Calculated properties

Ge(001)-2x1:H, reaction Cl(g) + H* → HCl(g) (abstraction by a radical) at a surface Sn atom next to Ge, 2.56 nm² simulation cell | r2SCAN+rVV10 (remark: this method missed its lab check on barriers; no saddle was found) | activation energy from the start of the reaction path: 0.00 eV | overall energy barrier including desorption (largest rise from any state to a later one): 0.20 eV
α-quartz GeO2 (P3121), F on O's site next to interstitial H, charge 0, C1 symmetry, local vibrational mode: the highest of 3, mainly a stretch of Ge-H | PBEsol at r2SCAN's lattice | harmonic frequency: 2251 cm-1